DFT results

SiO₂ on (111) silicon (model 2), Si dangling bond (backed by three Si, a centre of the Pb family) (charge 0; spin moment 1 μB; 1.6 Å into the Si from the interface; nearest its centre are Si at 0.0 Å, Si at 2.3 Å and Si at 2.3 Å) in a stack by PBEsol on HSE06 geometries (remark: atoms' shifts narrowly missed their lab check; one small model of the interface) -> initial-state Si 2p binding-energy shift caused by the defect (one atom 3.9 Å from the defect's centre) 0.00 eV, initial-state Si 2p binding-energy shift caused by the defect (mean over 2 atoms 4.0 Å from the defect's centre) 0.00 eV, initial-state O 1s binding-energy shift caused by the defect (mean over 2 atoms 4.3 Å from the defect's centre) 0.00 eV
Si(001)–Si₄O₅N₂ interface, N dangling bond (backed by two Si) with O in place of the N (charge 0; 3.6 Å into the amorphous Si4O5N2 from the interface; nearest its centre are O at 0.0 Å, Si at 1.6 Å and Si at 1.6 Å) in a stack by PBEsol on HSE06 geometries (remark: atoms' shifts narrowly missed their lab check; one small model of the interface) -> initial-state Si 2p binding-energy shift caused by the defect (mean over 2 atoms 1.6 Å from the defect's centre) 0.29 eV, initial-state O 1s binding-energy shift caused by the defect (one atom 2.6 Å from the defect's centre, the lower in value of 2 sorts there) 0.04 eV, initial-state O 1s binding-energy shift caused by the defect (one atom 2.6 Å from the defect's centre, the higher in value of 2 sorts there) 0.10 eV, initial-state O 1s binding-energy shift caused by the defect (one atom 2.7 Å from the defect's centre) 0.09 eV, initial-state N 1s binding-energy shift caused by the defect (one atom 2.7 Å from the defect's centre) 0.11 eV, initial-state N 1s binding-energy shift caused by the defect (mean over 2 atoms 2.8 Å from the defect's centre) 0.10 eV
Si3N4 on the polar faces of Al0.25Ga0.75N, N vacancy (charge +1; 0.8 Å into the Al0.25Ga0.75N from the interface at the N face (000-1) of Al0.25Ga0.75N; nearest its centre are Si at 1.7 Å, Ga at 1.9 Å and Ga at 2.0 Å) in a stack by PBEsol on HSE06 geometries (remark: atoms' shifts narrowly missed their lab check; one small model of the interface) -> initial-state Si 2p binding-energy shift caused by the defect (one atom 1.7 Å from the defect's centre) 0.72 eV, initial-state Ga 2p binding-energy shift caused by the defect (one atom 1.9 Å from the defect's centre) 0.83 eV, initial-state Ga 2p binding-energy shift caused by the defect (one atom 2.0 Å from the defect's centre) 0.91 eV, initial-state Ga 2p binding-energy shift caused by the defect (one atom 2.3 Å from the defect's centre) 1.01 eV, initial-state N 1s binding-energy shift caused by the defect (one atom 2.7 Å from the defect's centre) 0.52 eV, initial-state N 1s binding-energy shift caused by the defect (one atom 2.8 Å from the defect's centre) 0.49 eV
layer of (001)-oriented m-HfO₂ with an amorphous SiO₂ underlayer, O vacancy (charge +2; 6.2 Å into the amorphous SiO2 from the interface; nearest its centre are O at 2.1 Å, O at 2.1 Å and O at 2.2 Å) in a stack by PBEsol on HSE06 geometries (remark: atoms' shifts narrowly missed their lab check; one small model of the interface; includes a wider rearrangement of the stack; not converged with the cell's size) -> initial-state Si 2p binding-energy shift caused by the defect (one atom 3.8 Å from the defect's centre) 0.28 eV, initial-state O 1s binding-energy shift caused by the defect (one atom 3.8 Å from the defect's centre, the lower in value of 2 sorts there) -0.19 eV, initial-state O 1s binding-energy shift caused by the defect (one atom 3.8 Å from the defect's centre, the higher in value of 2 sorts there) 0.14 eV, initial-state O 1s binding-energy shift caused by the defect (one atom 3.9 Å from the defect's centre) 0.48 eV, initial-state Si 2p binding-energy shift caused by the defect (one atom 3.9 Å from the defect's centre) 1.59 eV
orthorhombic Hf0.5Zr0.5O2(100) on amorphous SiO2, O vacancy (charge +2; 5.7 Å into the amorphous SiO2 from the interface; nearest its centre are Si at 1.6 Å, O at 1.7 Å and O at 2.1 Å) in a stack by PBEsol on HSE06 geometries (remark: atoms' shifts narrowly missed their lab check; one small model of the interface; the alloy is an ordered stand-in; includes a wider rearrangement of the stack) -> initial-state Si 2p binding-energy shift caused by the defect (one atom 3.6 Å from the defect's centre, the higher in value of 2 sorts there) 0.65 eV, initial-state O 1s binding-energy shift caused by the defect (one atom 3.7 Å from the defect's centre) 0.36 eV, initial-state Si 2p binding-energy shift caused by the defect (one atom 3.8 Å from the defect's centre) 0.42 eV
SiO₂ on (001)-oriented Si₀.₅Ge₀.₅ strained to match the silicon lattice, O vacancy (charge 0; 0.4 Å into the Si0.5Ge0.5 from the interface; nearest its centre are Si at 1.4 Å, Si at 1.4 Å and O at 2.5 Å) in a stack by PBEsol on HSE06 geometries (remark: atoms' shifts narrowly missed their lab check; one small model of the interface; the alloy is an ordered stand-in) -> initial-state Si 2p binding-energy shift caused by the defect (mean over 2 atoms 4.1 Å from the defect's centre, the higher in value of 2 sorts there) 0.10 eV, initial-state Ge 2p binding-energy shift caused by the defect (one atom 4.2 Å from the defect's centre) -0.02 eV
SiO₂ on (110)-oriented Si₀.₇₅Ge₀.₂₅ strained to match the silicon lattice, interstitial H (charge +1; 1.2 Å into the amorphous SiO2 from the interface; nearest its centre are H at 0.0 Å, O at 1.0 Å and Si at 2.3 Å) in a stack by PBEsol on HSE06 geometries (remark: atoms' shifts narrowly missed their lab check; one small model of the interface) -> initial-state Si 2p binding-energy shift caused by the defect (one atom 3.7 Å from the defect's centre) 0.47 eV
Si(001)–HfSiO₄ interface, O vacancy (charge +2; 2.8 Å into the amorphous HfSiO4 from the interface; nearest its centre are O at 1.9 Å, Hf at 2.2 Å and O at 2.7 Å) in a stack by PBEsol on HSE06 geometries (remark: atoms' shifts narrowly missed their lab check; one small model of the interface) -> initial-state Si 2p binding-energy shift caused by the defect (one atom 3.6 Å from the defect's centre) 0.73 eV, initial-state Si 2p binding-energy shift caused by the defect (one atom 3.8 Å from the defect's centre) 0.81 eV, initial-state O 1s binding-energy shift caused by the defect (one atom 3.9 Å from the defect's centre, the 3rd highest in value of 3 sorts there) 0.17 eV, initial-state O 1s binding-energy shift caused by the defect (one atom 3.9 Å from the defect's centre, the 2nd highest in value of 3 sorts there) 0.98 eV, initial-state O 1s binding-energy shift caused by the defect (one atom 3.9 Å from the defect's centre, the highest in value of 3 sorts there) 1.43 eV, initial-state Hf 4f binding-energy shift caused by the defect (one atom 4.3 Å from the defect's centre) 0.93 eV